First-principles data

A neutral Al-on-In antisite defect (Al_{In}) (site 1 of 2) in In2Ga2Al3N7 (Cm, No. 8) (pure-element reservoirs, 28-atom supercell) was studied in HSE06, where its E_form equals -3.2 eV.
A neutral Y-on-Pd antisite defect (Y_{Pd}) (next to 3 Tl and 6 Y) in YPdTl (P31m, No. 157) (pure-element reservoirs, 27-atom supercell) was studied in r2SCAN+SOC (remark: doubtful: it includes the strain energy of another functional's geometry), where its E_form equals 3.1 eV.